Computed values

[r2SCAN] Ca2 Ge3 Mg6 (P-62m): interband ε2 (3 eV) = 19, interband ε2 (5 eV) = 3.9
[r²SCAN+rVV10] Ni3 Pd1 Te8 (C2/m): interband ε2 (0.5 eV) = 32, interband ε2 (0.75 eV) = 34, interband ε2 (1 eV) = 27, interband ε2 (1.25 eV) = 28, interband ε2 (1.5 eV) = 26, interband ε2 (2 eV) = 17
[r2SCAN] Ge1 Se3 Si2 Y6 (C2/m): interband ε2 (3 eV) = 8.0, interband ε2 (5 eV) = 7.0
[r2SCAN] Ga3 Sr1 Zn1 (I4mm): interband ε2 (3 eV) = 22, interband ε2 (5 eV) = 5.2